Al9Ir3Ba2 (Cmcm) was studied in DFT (r2SCAN), where its principal EFG component Vzz at the Ba site equals 14.1 ×10²¹ V/m², its Ba-site field-gradient asymmetry parameter equals 0.26, its Ba quadrupolar coupling constant CQ (absolute value) equals 80.3 MHz and its highest Ba NQR frequency equals 40.6 MHz.